Calculated properties

Task: estimate the HISS result for La substituting for Hf in hafnium dioxide [Pca2$_{1}$, No. 29] (spin magnetic moments of 1 and 0 μB in charge states 0 and -1, respectively) (remark: the same atoms are lower as another defect; such values missed their lab check).
Answer: Franck–Condon shift d$_{FC}$ in charge state 0, from the geometry of charge state -1 1.29 eV, HR factor, q = 0, starting at the q = -1 geometry 36, energy of the effective phonon mode at charge 0, 1D configuration coordinate for the 0/-1 transition 31 meV, Franck–Condon shift d$_{FC}$ in charge state -1, from the geometry of charge state 0 1.71 eV, HR factor, q = -1, starting at the q = 0 geometry 48 and energy of the effective phonon mode at charge -1, 1D configuration coordinate for the 0/-1 transition 32 meV

Task: estimate the DFT-r2SCAN result for a Ga atom (bonded to 4 O at 1.79 to 1.88 Å) in amorphous In-Ga-Zn oxide (In:Ga:Zn = 2:1:3) (defect-free, quenched sample 4) (remark: such values missed their lab check; a learned potential made the glass).
Answer: nuclear quadrupole coupling constant C_Q of ⁷¹Ga -13.5 MHz and EFG asymmetry parameter η 0.82

Task: estimate the binary-encounter-Bethe (BEB) theory on Hartree-Fock orbitals with an ωB97M-V threshold result for gaseous Mg(OH)(Me-amd) (name: (N,N'-dimethylacetamidinato)(hydroxo)magnesium) (remark: not checked against measurements).
Answer: electron-impact TICS at 50 eV 16.7 Å², electron-impact TICS at 70 eV 17.9 Å², electron-impact TICS at 100 eV 17.6 Å², electron-impact TICS at 200 eV 14.2 Å², electron-impact TICS at 500 eV 8.44 Å² and electron-impact TICS at 1000 eV 5.13 Å²

Task: estimate the DD-PBE0 result for hydrogen interstitial defect in amorphous In-Ga-Sn oxide of metal composition In:Ga:Sn = 4:1:1 (E$_{F}$ at the CBM, referenced to ½H$_{2}$) (remark: a learned potential made the glass; not checked against measurements).
Answer: standard deviation among samples of the formation energy at the energetically most favorable site, charge +1 0.08 eV and std. dev. over samples of E$_{form}$ at the lowest-energy site (charge -1, hydride sites only at charge -1) 0.19 eV